Crystal, Case, Method, Remark, Result
bare Ni(111), "ordered monolayer of the carboxylic acid C12H25NO2 (R-COOH → RCOO* + ½ H2, R = 11-aminoundecyl), 3.85 molecules per nm², 1 per cell", BEEF-vdW on rev-vdW-DF2 geometries, this kind of calculation missed its lab check; such changes were mostly too negative, work function shift ΔΦ on coating -1.77 eV
"bare tetragonal SrTiO3(001), TiO2-ended", "ordered monolayer of the sulfonic acid C8H18O3S (R-SO3H → RSO3* + H*, R = octyl, H* on a surface anion), 2.2 molecules per nm², 2 per cell", r²SCAN+rVV10 on rev-vdW-DF2 geometries, this kind of calculation missed its lab check; such changes were mostly too negative, "surface-dipole contribution to the work function change on coating (vacuum-level step, no band bending) -0.01 eV"
pristine ZrN(100), "ordered monolayer of the phosphonic acid C18H39O3P (R-PO(OH)2 → RPO3H* + ½ H2, R = octadecyl), 4.77 molecules per square nanometre, with 1 in the computational cell", BEEF-vdW on rev-vdW-DF2 geometries, this kind of calculation missed its lab check; such changes were mostly too negative, work function shift ΔΦ on coating 0.25 eV
bare Al(111) surface, "ordered monolayer of the alkyne C12H5F17 (R-C≡CH → RCC* + ½ H2, R = 1H,1H,2H,2H-perfluorodecyl), 3.63 molecules per square nanometre, with 1 in the computational cell", rev-vdW-DF2, this kind of calculation missed its lab check; such changes were mostly too negative; a thicker slab binds a little more weakly, work function shift ΔΦ on coating 0.49 eV